Computed values

| Crystal | Symmetry | System | Theory | Remark | Result | experimental value |
|---|---|---|---|---|---|---|
| Sc2GeTe | R-3m | arsenic atom occupying a tellurium lattice site (As_{Te}), 1 in 7 | r2SCAN+D3(BJ) | - | substitution energy E_sub 0.43 eV | - |
| Ba2CN2I2 | C2/m | - | r²SCAN | - | hole eff. mass (directional harmonic avg.) 1.312 m0 | - |
| TaMo3ReS10 | Cm | 2D form, 1 layer | r2SCAN+rVV10 | doubtful: it includes the strain energy of another functional's geometry | E_f -0.97 eV per atom | - |
| Cd2Zn3Te5 | Cm | copper atom occupying a cadmium lattice site (Cu_{Cd}) (site 2 of 2), 1 in 6 | HSE | - | theoretical widest DOS gap near the Fermi level E_F 1.735 eV; theoretical gap between the highest occupied and lowest unoccupied levels 0.000 eV | Cd0.4Zn0.6Te (alloy, zinc blende, F-43m): optical gap = 1.7 eV (film, direct; thermally evaporated, annealed at 400 C in Ar, UV-VIS-NIR spectroscopy) |
| Ba3SiO5 | I4/mcm | Ru substituting for Si, 1 in 4 | PBE0 | - | theoretical widest DOS gap near the Fermi level E_F 2.739 eV; theoretical gap between the highest occupied and lowest unoccupied levels 2.739 eV; net magnetic moment of the simulation cell (spin only) 2 μB | - |
| MnPt2Ag | P4/mmm | neutral silver-on-manganese antisite defect (Ag_{Mn}), 32-atom cell | HSE | - | density of states N(E) averaged over approximately E_F ± 0.4 eV 0.319 states/eV per atom; spin polarization near E_F -2.61 %; net magnetic moment of the simulation cell (spin only) 4.853 μB; maximum site-projected spin moment 4.367 μB | - |
| LaPdAuGe2 | P4/nmm | (100) facet, 4.4 Å film | vdW-DF-cx | doubtful: it includes the strain energy of another functional's geometry | E_surf 1.36 J m-2 | - |
| Ta4Nb2C3 | P31m | neutral tantalum-on-niobium antisite defect (Ta_{Nb}), 27-atom cell | GGA-PBEsol | - | density of states N(E) averaged over approximately E_F ± 0.4 eV 0.326 states/eV per atom | - |